Simulation summary

formula	space group	system	functional	remark	result
β-Ga2O3	C2/m	Mg on Ga's site next to a vacancy of Ga, on the Ga site with 4 O neighbours at a mean 1.84 Å and the Ga site with 6 O neighbours at a mean 2.00 Å, net spin 2 μB at charge -2 and 1 μB at charge -3, in a metastable form at charge -3	HSE06	the pair isn't bound at some charges; its two charges lie on unlike sites; such barriers missed their lab check, and real ones can be far lower	Marcus barrier for conduction-band electron capture by the -2 charge state 0.02 eV
reaction MoH2Cp2(g) + 3 SiH2I2(g) → MoSi2(s) + SiI2(g) + 5 C2H2(g) + 2 H2(g) + 4 HI(g)	-	-	RPBE//rev-vdW-DF2	this method missed its lab check, putting depositions too far uphill	E_elec(products) − E_elec(reactants) 11.81 eV; Gibbs free energy of reaction at 200 °C and 1 bar partial pressure of each gas 5.47 eV; Gibbs free energy of reaction at 300 °C and 1 bar partial pressure of each gas 4.30 eV; Gibbs free energy of reaction at 400 °C and 1 bar partial pressure of each gas 3.12 eV
amorphous InGaZnO₄ surface carrying 6.9 × 10¹⁴ OH/cm²	-	band of the symmetric C-H stretch of CH3 bonded to Si (2 modes per cell) at the reacting site before the step O-H* + O-SiMe2(NMe2)* → (O)2SiMe2* + HNMe2 (earlier: SiMe2(NMe2)2 binds at O-H and loses NMe2 as HNMe2), slab model with a cell area of 1.2 nm²	r2SCAN+rVV10	not checked against measurements; one small patch, and a learned potential made the glass	per-cell infrared absorption intensity for light polarized normal to the surface 2.4 km/mol
F at the (20-21)[1-210] symmetric tilt grain boundary in hcp Ru	-	one solute atom per 0.72 nm²	r²SCAN	not checked against measurements; the host has moments that may be an artifact	surface segregation energy from a substitutional site in bulk Ru, solute left at its as-cleaved site (negative if bound) -4.50 eV
amorphous SiO2 with one OH group to six Si (modelled as Si36O75H6)	-	reaction Si-O + HBr → Si-Br + H-O of one molecule with one Si-O bond, at one 1.63 Å bond picked for a low transition state, with the attacked Si bonded to 4 O, and the leaving O to 2 Si at an angle of 136° to the bond, in the product	r2SCAN+rVV10	the glass is a bond-switching model	q_Bader(attacked Si) 3.14 e; net Bader charge on the departing O -1.47 e; Bader charge on the Br atom of the molecule -0.67 e; atoms-in-molecules (AIM) net charge of the transferred hydrogen 0.66 e
single Mg adatom on the Os(0001) surface	-	-	RPBE	the same calculation in r2SCAN+rVV10 missed its lab check on metal adatoms	adsorption energy relative to the free atom (negative = bound) -2.120 eV
α-cristobalite SiO₂(101) slab bearing 4.9 single silanols (≡Si-OH) per square nanometer of surface	-	gain peak (mostly the rock of CH3 bonded to C) in the infrared difference spectrum (after less before, reacting groups only, field normal to the surface, 20 cm-1 line width) of the step O-H* + Hf(OEt)4 → O-Hf(OEt)3* + EtOH, slab model with a cell area of 1.6 nm²	r2SCAN+rVV10	such values missed their lab check in r2SCAN+rVV10; the product may have lower forms	harm. freq. 1179 cm-1
Si(111) surface with each outermost Si atom capped by one Cl atom	-	reacted AlMe2(OiPr) (split into C4H10AlClO (with Cl from the slab, with no bond to the surface) and CH3 (on Si)), coverage = 0.87/nm2	r2SCAN on r2SCAN+rVV10 geometries	other products may be lower	vacuum level with the adsorbate relative to that of the adsorbate-free surface -0.16 eV
gallium zinc oxide (amorphous, 1 Ga per 2 Zn)	-	Ga atom (bonded to 4 O; 3.07 Å from the defect) at an O vacancy holding one H (charge -1; as H on metal; the missing O was bonded to 1 Ga and 3 Zn; nearest metals Zn at 1.8 Å, Zn at 1.9 Å, Zn at 1.9 Å, Ga at 2.3 Å and Zn at 3.2 Å)	r²SCAN	not checked against measurements; a learned potential made the glass; metals trap two of the electrons, and in HSE06 such forms are almost never as stable as charge +1; without the cell's charged background, about 0.2 eV higher per unit of positive charge; with the core hole its sign may differ	initial-state contribution to the Ga 1s binding energy shift from the average over Ga atoms in the defect-free film 0.04 eV; Ga 1s BE shift (initial state only, same atom, defective minus pristine) -0.04 eV
hydroxylated α-Al2O3(0001), with 5.1 terminal OH and 5.1 bridging OH per nm²	-	C atom (in C3H9Si; bonded to 3 H and Si; one of 3 alike) of reacted SiMe3Cl (split into C3H9Si (on O) and Cl (on Al)), coverage 0.73 per nm²	HSE06 ΔSCF on r2SCAN+rVV10 geometries	its lab check passed, but had no case like this; other products may be lower	BE(C 1s) relative to E_vac of the surface prior to adsorption (single-line experimental calibration) 290.52 eV
AlN (aluminum nitride)	-	aluminum-site technetium, net spin moment: 4 μB for charge 0, 5 μB for charge -1, metastable defect configuration for charge 0	HISS	such values missed their lab check	PL band width W(0 K) for electron capture by the 0 state 0.56 eV; emission FWHM at 0 K for hole capture in charge state -1 0.54 eV
the reaction CH3OH* → CH3O* + H* on Si-terminated HfSi(210) (axes b < c < a)	-	-	rev-vdW-DF2	this method missed its lab check	reaction barrier measured from the adsorbed reactant 0.54 eV; transition-state energy relative to the gas-phase reactant -0.62 eV
Si-substituted anatase TiO₂ (I41/amd) ([Si] = 9.1×10²⁰ cm⁻³, 3.12% of Ti sites)	-	neutral dopants arranged periodically, fixed undoped r2SCAN cell, without spin-orbit interaction	TASK on r2SCAN geometries	not checked against measurements	energy shift upon doping of the lowest component of the split valence band maximum -0.049 eV; spectral weight of the lowest VBM-derived level 49 %; shift of the second-lowest VBM sublevel (doped − undoped) 0.121 eV; SW of the 2nd-lowest VBM sublevel 45 %
AlAs (aluminum arsenide)	F4̄3m	under hydrostatic tension	r²SCAN	-	lowest acoustic tensor eigenvalue ρv² at 12% average linear strain 22.6 GPa
rutile GeO2	P42/mnm	N on O's site next to a vacancy of O, charge +4, C1 but nearly Cs symmetry, local vibrational mode: the 2nd highest of 2, mainly a stretch of Ge-N	RPBE at r2SCAN's lattice	its lab check passed, but had no case like this	harm. freq. 969 cm-1
monolayer H-WTe₂ on a monolayer of polar Ga₂S₃ isostructural with α-In₂Se₃	-	1×1 on 1×1 cells, the polar layer strained to fit, the polar layer's dipole towards H-WTe2, which lies on its fourfold side	optB86b-vdW	not checked against measurements	energy of the valence band top measured from the vacuum level above -4.873 eV; CB edge position vs. top vacuum level -3.720 eV
Mo(acac)3 adsorbed on O-precovered Mo(110) (6.8 O/nm²)	-	1.75 nm² cell, acac: acetylacetonate	rev-vdW-DF2	-	q_Bader(ads) -2.07 e; ΔWF on adsorption -1.30 eV; highest unscaled harmonic adsorbate frequency ω_max 3115 cm-1
amorphous multicomponent oxide with In, Ga and Zn cations in a mole ratio of 3:1:1	-	O atom (bonded to 3 In and 1 Zn; to 2 In and 2 Zn without the defect; 2.54 Å from the defect) at an O vacancy (charge +2; the missing O was bonded to 4 In; nearest metals In at 2.2 Å, In at 2.4 Å, In at 2.5 Å, In at 2.8 Å and Zn at 3.3 Å)	LAK on r2SCAN geometries	such values missed their lab check; a learned potential made the glass; includes a lasting rearrangement of the glass; the sign means little, as η is near 1	¹⁷O quadrupole coupling constant (C_Q) 1.46 MHz
the reaction Cu(hfac)(cod)* → Cu(cyclo[CH2CH2CHCHCH2CHCHCH])(hfac)* + H* on Al-terminated θ-CuAl2(001) precovered with 21.9 Cu per nm²	-	1.83 nm² cell, cod: 1,5-cyclooctadiene, hfac: hexafluoroacetylacetonate	r2SCAN+rVV10//rev-vdW-DF2	the same calculation in rev-vdW-DF2 missed its lab check on clean surfaces' barriers; the barrier may be far too high, as the path may not begin at the reactant's lowest pose; counts from the reactant's rearranged layer; the top may be too high, as its layer is in a higher form than the reactant's; the layer is metastable	transition-state energy relative to the gas-phase reactant -1.93 eV
surface dissociation step Al(CH₃)₂ClF* + * → Al(CH₃)₂Cl* + F* on Al/Ru-terminated RuAl(110)	-	-	harmonic transition-state theory on optB88-vdW//rev-vdW-DF2	the same calculation in rev-vdW-DF2 missed its lab check on barriers; an adsorbate has partly split; only an estimate, as no saddle converged	lg(k_fwd/s⁻¹) at 200 °C 6.8; lg(k_fwd/s⁻¹) at 300 °C 8.0; lg(k_fwd/s⁻¹) at 400 °C 8.9
amorphous Ga-Zn oxide (Ga:Zn = 2:1)	-	O atom (of a hydroxyl; neighbours Ga at 1.86 Å (which has 3 O), Zn at 2.05 Å (4 O); H at 1.005 Å; 1.01 Å from the defect) at an O vacancy holding two H (charge +2; as one H on metal and a hydroxyl; the missing O was bonded to 2 Ga and 2 Zn; nearest metals Ga at 1.7 Å, Ga at 2.3 Å, Zn at 2.4 Å, Zn at 2.5 Å and Ga at 3.5 Å)	HSE06 ΔSCF on r2SCAN geometries	a learned potential made the glass; without the cell's charged background, about 0.2 eV higher per unit of positive charge	E_B(O 1s) − ⟨E_B(O 1s, defect-free film)⟩ 0.66 eV
C on Si's site with added H near the interface of HfO2 on Si(001)	-	3.2 Å into the Si from interface 1, the upper (001) face of Si against HfO2	r²SCAN	one site in one model; not checked against measurements	energy released on binding a free H atom, with the defect in charge state 0 both before and after 2.01 eV
O₃* → O₂* + O* step on the (111) facet of Ir precovered with 1.9 hfac per nm²	-	1.61 nm² cell, hfac: hexafluoroacetylacetonate	harmonic transition-state theory on r2SCAN+rVV10//rev-vdW-DF2	the same calculation in rev-vdW-DF2 missed its lab check on clean surfaces' barriers; no saddle, as the path falls straight to the products	log10 of the site-normalized backward rate constant in s⁻¹ at unit coverages, 300 °C -5.7; log10 of the reactive sticking probability at 300 °C, assuming no blocking by the layer 0.0
reaction Hf(HN(CH3)2)(N(CH3)2)3N* → Hf(N(CH3)2)3N* + HN(CH3)2* on Hf/N-terminated HfN(100)	-	-	r2SCAN+rVV10//rev-vdW-DF2	the same calculation in rev-vdW-DF2 missed its lab check; only an estimate, as no saddle converged	reaction barrier measured from the adsorbed reactant 1.11 eV
O vacancy holding two H in amorphous In-Ga oxide (In:Ga = 1:5)	-	E_F = CBM, chemical-potential references ½O₂, ½H₂	HISS	a learned potential made the glass; not checked against measurements	standard deviation of the formation energy over sites, charge state +2 0.50 eV
hydroxylated (1̄11) face of monoclinic-phase ZrO₂ bearing 4.5 bridging OH groups per square nanometer	-	surface Zr atom (bonded to 6 O, and to Br of the adsorbate; 1.6 Å below the adsorbate-free surface's top heavy atom) beside intact adsorbed HBr, coverage = 0.75/nm2	HSE06 ΔSCF on r2SCAN+rVV10 geometries	its lab check passed, but had no case like this; at best metastable, as a reacted form is lower; less sure for a transition metal in a compound	ΔE_B(Zr 3d5/2) relative to the substrate line -0.23 eV
gallium zinc oxide (amorphous, 1 Ga per 5 Zn)	-	O atom (of a hydroxyl; neighbours Zn at 2.02 Å (which has 4 O), Zn at 2.11 Å (5 O), Zn at 2.12 Å (4 O); H at 0.968 Å; 0.97 Å from the defect) at interstitial H (charge +1; as a hydroxyl; nearest metals Zn at 2.3 Å, Zn at 2.4 Å, Zn at 2.5 Å, Zn at 2.7 Å and Zn at 2.7 Å), 1 eV broadening, energies calibrated against the measured ZnO peak	r2SCAN with half a core hole	such values missed their lab check; a learned potential made the glass; includes a lasting rearrangement of the glass	photon energy at which the O K-edge absorption cross section first reaches 0.25 Mb 533.73 eV; centroid energy of the O K-edge absorption spectrum between 528 and 548 eV 540.07 eV; position of the 1st of 2 absorption peaks at the O K edge 536.8 eV; O K-edge absorption peak energy (2nd of 2 peaks) 542.0 eV
indium zinc oxide (amorphous, 5 In per 1 Zn)	-	H atom (neighbours Zn at 1.89 Å (which has 4 O), In at 1.94 Å (5 O), In at 2.06 Å (6 O), In at 2.26 Å (5 O); nearest O at 2.43 and 2.45 Å) at an O vacancy holding one H (charge +1; as H on metal; the missing O was bonded to 3 In and 1 Zn; nearest metals In at 1.8 Å, In at 2.0 Å, Zn at 2.2 Å, In at 2.4 Å and In at 3.4 Å)	r²SCAN	such values missed their lab check, which had only other elements; a learned potential made the glass; includes a lasting rearrangement of the glass; the sign means little, as η is near 1	²H quadrupole coupling C_Q (eQV_zz/h) 0.014 MHz; electric field gradient asymmetry parameter 0.97
monoclinic hafnium dioxide	P2₁/c	hafnium-site scandium complexed with oxygen-site carbon, charge +1, spin 1, on the O site with 3 Hf at a mean 2.08 Å, about C1 symmetry, nucleus: O with 4 Hf at 2.16 to 2.29 Å, 2.65 Å from the atom with the most spin	HSE06	the ground state is unsure	¹⁷O Fermi contact term -5.10 MHz; ¹⁷O anisotropic HFCC A_aniso (A∥ = A_iso + 2A_aniso) -2.00 MHz; ¹⁷O quadrupolar coupling constant C_Q -0.76 MHz; asymmetry parameter η 0.17; Voronoi atomic spin population ρ 0.028 electrons; atomic s spin population ρ_s (PAW sphere) 0.001 electrons
Al(C₂H₄)(C₂H₅)₂ + H₂ abstraction channel of the gas-phase H + Al(C₂H₅)₃ reaction	-	-	ωB97M-V//ωB97X-D3(BJ)	-	enthalpy of reaction at 298 K -71.4 kJ mol⁻¹; ΔG of reaction at 100 °C and 1 bar -76.1 kJ mol⁻¹; ΔG of reaction at 200 °C and 1 bar -78.3 kJ mol⁻¹; ΔG of reaction at 300 °C and 1 bar -80.8 kJ mol⁻¹; ΔG of reaction at 400 °C and 1 bar -83.4 kJ mol⁻¹
Al7BN8	Cm	Co on B's site, an ordered alloy	r2SCAN with HSE06 band edges	this method missed its lab check on levels	zero-phonon energy for electron capture at a centre of charge 0 3.04 eV; Franck–Condon shift for electron capture at charge 0 0.59 eV; mean phonon energy ħω for electron capture at q = 0 89 meV; lower bound on the HR factor for electron capture at charge 0 6.7; configuration-coordinate crossing-point barrier for electron capture by the 0 charge state 2.54 eV; PL band width W(300 K) for electron capture by the 0 state 0.56 eV
C (carbon)	Fd3̄m	oxygen on a lattice site complexed with aluminum on a lattice site, charge 0, spin 1/2, about Cs symmetry, nucleus: O with 2 C at 1.45 Å and 1 Al at 1.71 Å, part of the defect, 2.09 Å from the atom with the most spin	PBEsol on HSE06 geometries	-	¹⁷O Fermi contact term -196 MHz; ¹⁷O anisotropic HFCC A_aniso (A∥ = A_iso + 2A_aniso) -12.3 MHz; ¹⁷O quadrupolar coupling constant C_Q -10.5 MHz; Voronoi atomic spin population ρ 0.092 electrons